DFT results

| formula | case | method | remark | result |
|---|---|---|---|---|
| non-crystalline Ga-Zn oxide of metal composition Ga:Zn = 1:2 | O atom (bonded to 2 Ga and 1 Zn; 3.29 Å from the defect) at interstitial H (charge -1; as a hydroxyl; nearest metals Ga at 2.3 Å, Zn at 2.3 Å, Zn at 2.4 Å, Zn at 2.6 Å and Zn at 2.7 Å) | r²SCAN | not checked against measurements; a learned potential made the glass; metals trap two of the electrons, and in HSE06 such forms are almost never as stable as charge +1; includes a lasting rearrangement of the glass; without the cell's charged background, about 0.2 eV higher per unit of positive charge; with the core hole its sign may differ | initial-state O 1s binding-energy shift (relative to its element's mean in the defect-free film) 0.00 eV; initial-state O 1s binding-energy shift (relative to the same atom without the defect) -0.47 eV |
| non-crystalline In-Zn oxide of metal composition In:Zn = 1:2 | O atom (bonded to 2 In and 2 Zn; 3.00 Å from the defect) at an O vacancy (charge +2; the missing O was bonded to 3 In and 2 Zn; nearest metals Zn at 2.2 Å, In at 2.4 Å, In at 2.4 Å, Zn at 2.4 Å and In at 2.6 Å) | r²SCAN | not checked against measurements; a learned potential made the glass; without the cell's charged background, about 0.2 eV higher per unit of positive charge; with the core hole its sign may differ | initial-state O 1s binding-energy shift (relative to its element's mean in the defect-free film) -0.11 eV; initial-state O 1s binding-energy shift (relative to the same atom without the defect) 0.10 eV |
| non-crystalline In-Zn oxide of metal composition In:Zn = 1:5 | O atom (bonded to 1 In and 3 Zn; 3.27 Å from the defect) at an O vacancy (charge +2; the missing O was bonded to 3 In; nearest metals In at 2.1 Å, In at 2.3 Å, In at 2.9 Å, Zn at 2.9 Å and Zn at 3.1 Å) | r²SCAN | not checked against measurements; a learned potential made the glass; includes a lasting rearrangement of the glass; without the cell's charged background, about 0.2 eV higher per unit of positive charge; with the core hole its sign may differ | initial-state O 1s binding-energy shift (relative to its element's mean in the defect-free film) 0.20 eV; initial-state O 1s binding-energy shift (relative to the same atom without the defect) -0.08 eV |
| non-crystalline In–Ga–Zn oxide with [In]:[Ga]:[Zn] = 1:3:6 | O atom (bonded to 1 Ga and 2 Zn; 3.23 Å from the defect) at an O vacancy holding one H (charge +1; as H on metal; the missing O was bonded to 2 Ga and 2 Zn; nearest metals Ga at 1.9 Å, Zn at 2.1 Å, Zn at 2.5 Å, Ga at 3.0 Å and Zn at 3.1 Å) | r²SCAN | not checked against measurements; a learned potential made the glass; without the cell's charged background, about 0.2 eV higher per unit of positive charge; with the core hole its sign may differ | initial-state O 1s binding-energy shift (relative to its element's mean in the defect-free film) -0.17 eV; initial-state O 1s binding-energy shift (relative to the same atom without the defect) 0.08 eV |
| In$_2$O$_3$ in the amorphous state | O atom (neighbours In at 2.04 Å (which has 5 O), In at 2.07 Å (5 O), In at 2.16 Å (5 O); 2.89 Å from the defect) at an O vacancy (charge 0; the missing O was bonded to 4 In; nearest metals In at 1.6 Å, In at 2.1 Å, In at 2.1 Å and In at 2.7 Å) | r²SCAN | not checked against measurements; a learned potential made the glass; it may ionize in a larger cell; with the core hole its sign may differ | initial-state O 1s binding-energy shift (relative to its element's mean in the defect-free film) 0.41 eV; initial-state O 1s binding-energy shift (relative to the same atom without the defect) 0.33 eV |
| non-crystalline Ga-Zn oxide of metal composition Ga:Zn = 1:1 | O atom (bonded to 2 Ga and 1 Zn; 3.57 Å from the defect) at an O vacancy (charge 0; the missing O was bonded to 1 Ga and 3 Zn; nearest metals Ga at 1.6 Å, Zn at 1.8 Å, Zn at 2.5 Å, Zn at 2.7 Å and Ga at 3.6 Å) | r²SCAN | not checked against measurements; a learned potential made the glass; with the core hole its sign may differ | initial-state O 1s binding-energy shift (relative to its element's mean in the defect-free film) 0.15 eV; initial-state O 1s binding-energy shift (relative to the same atom without the defect) 0.09 eV |
| amorphous Ga-Zn oxide (Ga:Zn = 5:1) | O atom (bonded to 3 Ga; 2.50 Å from the defect) at an O vacancy holding one H (charge -1; as H on metal; the missing O was bonded to 2 Ga and 1 Zn; nearest metals Ga at 1.2 Å, Ga at 1.8 Å, Zn at 2.5 Å, Ga at 3.3 Å and Ga at 3.3 Å) | r²SCAN | not checked against measurements; a learned potential made the glass; metals trap two of the electrons, and in HSE06 such forms are almost never as stable as charge +1; without the cell's charged background, about 0.2 eV higher per unit of positive charge; with the core hole its sign may differ | initial-state O 1s binding-energy shift (relative to its element's mean in the defect-free film) -0.68 eV; initial-state O 1s binding-energy shift (relative to the same atom without the defect) -0.38 eV |
| amorphous InGaZnO4 (cooled at 3 K/ps) | O atom (bonded to 3 In and 1 Zn; 3.11 Å from the defect) at interstitial H (charge -1; as a hydroxyl; nearest metals Zn at 2.2 Å, In at 2.6 Å, Ga at 2.6 Å, In at 2.7 Å and In at 2.8 Å) | r²SCAN | not checked against measurements; a learned potential made the glass; metals trap two of the electrons, and in HSE06 such forms are almost never as stable as charge +1; includes a lasting rearrangement of the glass; without the cell's charged background, about 0.2 eV higher per unit of positive charge; with the core hole its sign may differ | initial-state O 1s binding-energy shift (relative to its element's mean in the defect-free film) 0.15 eV; initial-state O 1s binding-energy shift (relative to the same atom without the defect) -0.40 eV |
| non-crystalline In–Ga–Zn oxide with [In]:[Ga]:[Zn] = 3:1:1 | O atom (bonded to 1 In and 2 Zn; 3.60 Å from the defect) at interstitial H (charge -1; as a hydroxyl; nearest metals In at 2.7 Å, In at 2.8 Å, In at 2.9 Å, Ga at 2.9 Å and Zn at 3.1 Å) | r²SCAN | not checked against measurements; a learned potential made the glass; it may ionize in a larger cell; metals trap two of the electrons, and in HSE06 such forms are almost never as stable as charge +1; includes a lasting rearrangement of the glass; without the cell's charged background, about 0.2 eV higher per unit of positive charge; with the core hole its sign may differ | initial-state O 1s binding-energy shift (relative to its element's mean in the defect-free film) -0.77 eV; initial-state O 1s binding-energy shift (relative to the same atom without the defect) -0.73 eV |
| amorphous In-Ga-Zn oxide (In:Ga:Zn = 1:2:1) | O atom (neighbours Ga at 1.82 Å (which has 3 O), Zn at 1.93 Å (4 O), In at 2.08 Å (5 O); 2.62 Å from the defect) at an O vacancy holding one H (charge +1; as H on metal; the missing O was bonded to 1 In and 2 Ga; nearest metals Ga at 1.8 Å, In at 1.9 Å, Ga at 2.2 Å, Ga at 3.6 Å and Ga at 3.7 Å) | r²SCAN | not checked against measurements; a learned potential made the glass; includes a lasting rearrangement of the glass; without the cell's charged background, about 0.2 eV higher per unit of positive charge; with the core hole its sign may differ | initial-state O 1s binding-energy shift (relative to its element's mean in the defect-free film) -0.17 eV; initial-state O 1s binding-energy shift (relative to the same atom without the defect) -0.58 eV |
| non-crystalline In–Ga–Zn oxide with [In]:[Ga]:[Zn] = 3:2:1 | O atom (bonded to 2 In and 1 Ga; to 2 In, 1 Ga and 1 Zn without the defect; 2.68 Å from the defect) at an O vacancy (charge +2; the missing O was bonded to 2 In and 1 Zn; nearest metals In at 2.3 Å, In at 2.6 Å, Zn at 2.8 Å, Ga at 2.9 Å and Ga at 3.4 Å) | r²SCAN | not checked against measurements; a learned potential made the glass; without the cell's charged background, about 0.2 eV higher per unit of positive charge; with the core hole its sign may differ | initial-state O 1s binding-energy shift (relative to its element's mean in the defect-free film) -0.22 eV; initial-state O 1s binding-energy shift (relative to the same atom without the defect) 0.16 eV |
| non-crystalline In–Ga–Zn oxide with [In]:[Ga]:[Zn] = 10:1:1 | O atom (neighbours Ga at 1.87 Å (which has 4 O), In at 2.11 Å (5 O), In at 2.22 Å (5 O)), quenched structure 1, no defects | r²SCAN | not checked against measurements; a learned potential made the glass | initial-state O 1s binding-energy shift (relative to its element's mean in the defect-free film) 0.50 eV |
| amorphous In-Ga-Zn oxide (In:Ga:Zn = 2:1:1) | O atom (bonded to 2 In and 1 Zn; 1.97 Å from the defect) at interstitial H (charge -1; as a hydroxyl; nearest metals Ga at 2.4 Å, In at 2.7 Å, In at 2.9 Å, Zn at 2.9 Å and In at 3.1 Å) | r²SCAN | not checked against measurements; a learned potential made the glass; the structure isn't a minimum in HSE06; it may ionize in a larger cell; metals trap two of the electrons, and in HSE06 such forms are almost never as stable as charge +1; includes a lasting rearrangement of the glass; without the cell's charged background, about 0.2 eV higher per unit of positive charge; with the core hole its sign may differ | initial-state O 1s binding-energy shift (relative to its element's mean in the defect-free film) -0.23 eV; initial-state O 1s binding-energy shift (relative to the same atom without the defect) 0.09 eV |
| non-crystalline Ga-Zn oxide of metal composition Ga:Zn = 1:5 | O atom (bonded to 4 Zn; 3.20 Å from the defect) at an O vacancy (charge +2; the missing O was bonded to 1 Ga and 3 Zn; nearest metals Zn at 2.3 Å, Zn at 2.4 Å, Ga at 2.7 Å, Zn at 2.7 Å and Zn at 3.2 Å) | r²SCAN | not checked against measurements; a learned potential made the glass; without the cell's charged background, about 0.2 eV higher per unit of positive charge; with the core hole its sign may differ | initial-state O 1s binding-energy shift (relative to its element's mean in the defect-free film) 0.42 eV; initial-state O 1s binding-energy shift (relative to the same atom without the defect) 0.32 eV |
| non-crystalline In-Ga oxide of metal composition In:Ga = 1:1 | O atom (bonded to 2 In and 1 Ga; 3.32 Å from the defect) at an O vacancy (charge +2; the missing O was bonded to 4 In; nearest metals In at 2.1 Å, In at 2.2 Å, In at 2.5 Å, In at 2.7 Å and Ga at 3.7 Å) | r²SCAN | not checked against measurements; a learned potential made the glass; without the cell's charged background, about 0.2 eV higher per unit of positive charge; with the core hole its sign may differ | initial-state O 1s binding-energy shift (relative to its element's mean in the defect-free film) -0.25 eV; initial-state O 1s binding-energy shift (relative to the same atom without the defect) -0.08 eV |
| amorphous In-Zn oxide (In:Zn = 1:1) | O atom (bonded to 1 In and 3 Zn; 2.84 Å from the defect) at an O vacancy holding one H (charge -1; as H on metal; the missing O was bonded to 1 In and 3 Zn; nearest metals Zn at 1.8 Å, Zn at 2.1 Å, In at 2.2 Å, Zn at 2.4 Å and Zn at 3.3 Å) | r²SCAN | not checked against measurements; a learned potential made the glass; it may ionize in a larger cell; metals trap two of the electrons, and in HSE06 such forms are almost never as stable as charge +1; without the cell's charged background, about 0.2 eV higher per unit of positive charge; with the core hole its sign may differ | initial-state O 1s binding-energy shift (relative to its element's mean in the defect-free film) -0.18 eV; initial-state O 1s binding-energy shift (relative to the same atom without the defect) -0.03 eV |
| non-crystalline In–Ga–Zn oxide with [In]:[Ga]:[Zn] = 1:1:4 | O atom (bonded to 4 Zn; 3.55 Å from the defect) at an O vacancy holding one H (charge -1; as H on metal; the missing O was bonded to 1 Ga and 2 Zn; nearest metals Zn at 1.6 Å, Zn at 1.7 Å, Zn at 2.1 Å, Zn at 2.2 Å and Zn at 3.3 Å) | r²SCAN | not checked against measurements; a learned potential made the glass; it may ionize in a larger cell; metals trap two of the electrons, and in HSE06 such forms are almost never as stable as charge +1; includes a lasting rearrangement of the glass; without the cell's charged background, about 0.2 eV higher per unit of positive charge; with the core hole its sign may differ | initial-state O 1s binding-energy shift (relative to its element's mean in the defect-free film) -0.48 eV; initial-state O 1s binding-energy shift (relative to the same atom without the defect) -0.02 eV |
| non-crystalline In-Ga oxide of metal composition In:Ga = 2:1 | O atom (bonded to 1 In and 2 Ga; 2.82 Å from the defect) at interstitial H (charge +1; as a hydroxyl; nearest metals Ga at 2.5 Å, Ga at 2.6 Å, Ga at 2.6 Å, In at 2.8 Å and In at 2.9 Å) | r²SCAN | not checked against measurements; a learned potential made the glass; without the cell's charged background, about 0.2 eV higher per unit of positive charge; with the core hole its sign may differ | initial-state O 1s binding-energy shift (relative to its element's mean in the defect-free film) -0.21 eV; initial-state O 1s binding-energy shift (relative to the same atom without the defect) -0.04 eV |
| amorphous In-Ga-Zn oxide (In:Ga:Zn = 2:2:1) | O atom (bonded to 2 Ga and 1 Zn; 3.49 Å from the defect) at interstitial H (charge -1; as a hydroxyl; nearest metals Ga at 2.4 Å, Zn at 2.6 Å, Zn at 2.6 Å, In at 2.8 Å and Ga at 2.9 Å) | r²SCAN | not checked against measurements; a learned potential made the glass; it may ionize in a larger cell; metals trap two of the electrons, and in HSE06 such forms are almost never as stable as charge +1; without the cell's charged background, about 0.2 eV higher per unit of positive charge; with the core hole its sign may differ | initial-state O 1s binding-energy shift (relative to its element's mean in the defect-free film) -0.39 eV; initial-state O 1s binding-energy shift (relative to the same atom without the defect) 0.00 eV |
| non-crystalline In–Ga–Zn oxide with [In]:[Ga]:[Zn] = 4:2:3 | O atom (bonded to 4 In; 3.98 Å from the defect) at an O vacancy holding one H (charge -1; as H on metal; the missing O was bonded to 2 In and 1 Zn; nearest metals In at 1.7 Å, In at 2.1 Å, Zn at 2.1 Å, In at 3.4 Å and In at 3.5 Å) | r²SCAN | not checked against measurements; a learned potential made the glass; metals trap two of the electrons, and in HSE06 such forms are almost never as stable as charge +1; without the cell's charged background, about 0.2 eV higher per unit of positive charge; with the core hole its sign may differ | initial-state O 1s binding-energy shift (relative to its element's mean in the defect-free film) -0.02 eV; initial-state O 1s binding-energy shift (relative to the same atom without the defect) -0.38 eV |
| non-crystalline In–Ga–Zn oxide with [In]:[Ga]:[Zn] = 1:4:1 | O atom (bonded to 1 In, 2 Ga and 1 Zn; to 1 In and 2 Ga without the defect; 3.51 Å from the defect) at interstitial H (charge -1; as a hydroxyl; nearest metals Ga at 2.4 Å, Ga at 2.5 Å, In at 2.6 Å, Ga at 2.7 Å and In at 2.9 Å) | r²SCAN | not checked against measurements; a learned potential made the glass; metals trap two of the electrons, and in HSE06 such forms are almost never as stable as charge +1; includes a lasting rearrangement of the glass; without the cell's charged background, about 0.2 eV higher per unit of positive charge; with the core hole its sign may differ | initial-state O 1s binding-energy shift (relative to its element's mean in the defect-free film) -0.70 eV; initial-state O 1s binding-energy shift (relative to the same atom without the defect) -0.16 eV |
| non-crystalline In-Zn oxide of metal composition In:Zn = 5:1 | O atom (bonded to 4 In; 2.70 Å from the defect) at an O vacancy holding one H (charge -1; as H on metal; the missing O was bonded to 3 In; nearest metals In at 1.9 Å, In at 2.0 Å, In at 2.4 Å, In at 2.7 Å and Zn at 4.0 Å) | r²SCAN | not checked against measurements; a learned potential made the glass; the structure isn't a minimum in HSE06; it may ionize in a larger cell; metals trap two of the electrons, and in HSE06 such forms are almost never as stable as charge +1; without the cell's charged background, about 0.2 eV higher per unit of positive charge; with the core hole its sign may differ | initial-state O 1s binding-energy shift (relative to its element's mean in the defect-free film) -0.16 eV; initial-state O 1s binding-energy shift (relative to the same atom without the defect) -0.20 eV |
| non-crystalline In–Ga–Zn oxide with [In]:[Ga]:[Zn] = 5:1:3 | O atom (bonded to 2 In and 1 Ga; 2.89 Å from the defect) at an O vacancy holding one H (charge +1; as H on metal; the missing O was bonded to 3 In and 1 Zn; nearest metals In at 2.0 Å, In at 2.2 Å, Zn at 2.2 Å, In at 2.7 Å and In at 3.5 Å) | r²SCAN | not checked against measurements; a learned potential made the glass; without the cell's charged background, about 0.2 eV higher per unit of positive charge; with the core hole its sign may differ | initial-state O 1s binding-energy shift (relative to its element's mean in the defect-free film) -0.19 eV; initial-state O 1s binding-energy shift (relative to the same atom without the defect) -0.03 eV |
| non-crystalline In–Ga–Zn oxide with [In]:[Ga]:[Zn] = 4:1:1 | O atom (bonded to 3 In and 1 Zn; 3.90 Å from the defect) at interstitial H (charge -1; as a hydroxyl; nearest metals In at 2.3 Å, Zn at 2.4 Å, In at 2.6 Å, In at 2.7 Å and In at 3.4 Å) | r²SCAN | not checked against measurements; a learned potential made the glass; it may ionize in a larger cell; metals trap two of the electrons, and in HSE06 such forms are almost never as stable as charge +1; includes a lasting rearrangement of the glass; without the cell's charged background, about 0.2 eV higher per unit of positive charge; with the core hole its sign may differ | initial-state O 1s binding-energy shift (relative to its element's mean in the defect-free film) -0.13 eV; initial-state O 1s binding-energy shift (relative to the same atom without the defect) -0.18 eV |
| non-crystalline In-Zn oxide of metal composition In:Zn = 2:1 | O atom (bonded to 3 In; 3.71 Å from the defect) at interstitial H (charge +1; as a hydroxyl; nearest metals In at 2.6 Å, Zn at 2.6 Å, In at 2.7 Å, In at 3.1 Å and In at 3.2 Å) | r²SCAN | not checked against measurements; a learned potential made the glass; includes a lasting rearrangement of the glass; without the cell's charged background, about 0.2 eV higher per unit of positive charge; with the core hole its sign may differ | initial-state O 1s binding-energy shift (relative to its element's mean in the defect-free film) -0.20 eV; initial-state O 1s binding-energy shift (relative to the same atom without the defect) 0.22 eV |
| non-crystalline In–Ga–Zn oxide with [In]:[Ga]:[Zn] = 5:1:6 | O atom (bonded to 1 In and 2 Zn; to 2 In and 2 Zn without the defect; 3.41 Å from the defect) at interstitial H (charge -1; as H on metal; nearest metals Zn at 1.6 Å, Zn at 1.7 Å, In at 2.7 Å, In at 3.4 Å and Ga at 3.6 Å) | r²SCAN | not checked against measurements; a learned potential made the glass; usually not the lowest form at this charge; includes a lasting rearrangement of the glass; without the cell's charged background, about 0.2 eV higher per unit of positive charge; with the core hole its sign may differ | initial-state O 1s binding-energy shift (relative to its element's mean in the defect-free film) -0.49 eV; initial-state O 1s binding-energy shift (relative to the same atom without the defect) -0.35 eV |